Computed values

We ran DFT-PBEsol on the (100) surface plane of LaRh$_2$P$_2$ (P4/nmm, #129) (12.5 Å slab) and found that its work function φ is 3.96 eV.
When the (100) surface plane of CuInGa$_3$ (P2$_1$/m, #11) (11.9 Å slab) is calculated with MS1, the work function φ is 4.22 eV.
We ran vdW-DF3-opt1 on a (11-20)-oriented film of ScPdSi (thickness: approx. 11 Å, indexing: ordered cell) and found that its work function φ is 4.36 eV.
We ran MS0 on the (10-10) surface plane of CaIrSn (P-62m, #189) (12.4 Å slab) and found that its work function φ is 2.97 eV.
When the (110) surface plane of Ag$_4$CuAl$_3$ (P2/m, #10) (7.4 Å slab) is calculated with r²SCAN+D4+SOC, the work function φ is 4.56 eV.
We ran DFT-HSE06 on a neutral Se vacancy (next to 1 Sn and 2 Ta) in a sheet of TaSn2Se6 (27-atom cell) and found that its work function φ is 4.97 eV.
When the (100) surface plane of Cu$_2$InSi (P2$_1$/m, #11) (7.9 Å slab) is calculated with DFT-r2SCAN, the work function φ is 4.65 eV.
When the (11-20) surface of Y2PtTe (R3m) (10.3 Å film) is calculated with r²SCAN+SOC, the work function φ is 3.38 eV.
When the (110) surface plane of MgMnRhPt (F-43m, #216) (4.3 Å slab) is calculated with DFT-PBEsol, the work function φ is 4.32 eV.
When a (001)-oriented film of La$_4$GeSb (thickness: approx. 9 Å, indexing: ordered cell) is calculated with DFT-r2SCAN, the work function φ is 3.48 eV.
When the (100) surface plane of SrMg$_2$InGe (I4mm, #107) (4.5 Å slab) is calculated with MVS, the work function φ is 2.92 eV.
We ran HSE12s on the (110) surface plane of CoPd$_3$ (P4/mmm, #123) (5.7 Å slab) and found that its work function φ is 4.75 eV.